Computed values

We ran DFT-PBEsol on the (001) pyrite-type NiS2 surface (8.3 Å slab) and found that its surface energy is 0.4 J/m2.

We ran PW91 on the (110) tetragonal PbSnTe2 surface (space group #123) (16.2 Å slab) (remark: doubtful: it includes the strain energy of another functional's geometry) and found that its surface energy is 0.1 J/m2.

We ran DFT (LDA) on the (100) orthorhombic Ag2CuSn surface (space group #31) (6.9 Å slab) (remark: doubtful: it includes the strain energy of another functional's geometry) and found that its surface energy is 1.0 J/m2.

When the (10-11) surface of Ir4Cd (space group R-3m) (9.5 Å film) is calculated with DFT (r2SCAN), the surface energy is 2.2 J/m2.